Computed values

Q: What does r2SCAN meta-GGA give for ordered In0.125Ga0.375Al0.5N (space group #156) (pressurized to 12 GPa)?
A: The hole effective mass (harmonic mean over directions) is 0.847 m₀.

Q: What does r2SCAN meta-GGA give for Bi2O2Se (space group #139) (+1.5% shear, axes [001] and [100])?
A: The E(ε) − E(0) is 0.114 meV per atom and the shear stress τ is 0.131 GPa.

Task: estimate the AFQMC result for CBrN (space group #44).
Answer: crystal binding energy relative to isolated atoms 4.089 eV/atom

Q: What does r2SCAN meta-GGA give for ordered Si0.5Ge0.5 (space group #91)?
A: The lattice parameter a is 5.548 Å, the unit-cell parameter c is 5.548 Å, the density ρ is 3.918 g/cm³ and the mean nearest-neighbour (NN) spacing is 2.385 Å.

Q: What does SevenNet-0 (machine-learned potential) give for NbNiSi (space group #44)?
A: The volume is 13.8 A^3/atom.

Q: What does r2SCAN meta-GGA give for MoRu5Si4 (space group P4/mmm)?
A: The E_f is -0.55 eV/atom.

Q: What does PET-OMat-S (machine-learned potential) give for Zr4Ir7Ge6 (space group Im-3m)?
A: The modulus of rigidity (Hill average) is 93.00 GPa, the Young's modulus (Voigt–Reuss–Hill average) is 240.5 GPa, the elastic constant C11 is 309.1 GPa, the elastic constant C12 is 136.1 GPa, the elastic constant C44 is 97.58 GPa and the Voigt-Reuss-Hill Poisson ratio ν_VRH is 0.293.

Task: estimate the PET-MAD-S 1.6 (machine-learned potential) result for BaAlSiF (space group #129).
Answer: minimum optical phonon frequency ω_min at the Γ point (imaginary modes negative) 87.08 cm⁻¹